Q: What does r2SCAN meta-GGA give for Ag4Au5Cu (P2/m)?
A: The average DOS within approximately ±0.4 eV of the Fermi level is 0.252 states/eV per atom.

Q: What does r2SCAN+D3(BJ)-ATM give for AgIn6Au5Sn3 (P1)?
A: The average DOS within approximately ±0.4 eV of the Fermi level is 0.334 states/eV per atom.

Q: What does HSE06 hybrid DFT give for Sc substituting for La in La3TiBi5 (P63/mcm) (1 in 12) (remark: doubtful)?
A: The average DOS within approximately ±0.4 eV of the Fermi level is 0.253 states/eV per atom.

Task: estimate the HSE06 hybrid DFT result for Si substituting for P in CaAg4P2 (Cmmm) (12.5% Si).
Answer: average DOS within approximately ±0.4 eV of the Fermi level 0.193 states/eV per atom